DFT results

- fluorinated (-111)-oriented slab of monoclinic ZrO2 with 18.0 × 10¹⁴ fluorine atoms per cm², ligand transfer F* + SiHCl(CH3)2 → Cl* + SiHF(CH3)2, which hands Cl to a top Zr atom (originally bonded to 5 F and 3 O), in-plane supercell area: 1.33 nm2: r2SCAN+rVV10 (remark: the starting site has a lower form; the surface is metastable, as it has a lower form) chlorine-zirconium distance in the transition-state geometry, for the bond that forms 2.67 Å, silicon-fluorine distance in the transition-state geometry, for the bond that forms 2.04 Å, r(Si-Cl) at the TS, bond broken 2.61 Å, r(F-Zr) at the TS, bond broken 2.36 Å, ω_imag at the TS, lower bound on its absolute value 169 1/cm